Crystal; Space group; System; Method; Result
YNi4Sn; F-43m; double counting: following, kelvin: 600; PBEsol+DMFT at 600 K; smaller of the magnetic-ion shares of the valence and conduction band edge states in DMFT, taken as 0 when no gap exists or a wide band sets it 0.0 %
BaAlO(BO₃); P3; -; DFT (r2SCAN); "shear elastic modulus 24 GPa; Young modulus 62 GPa"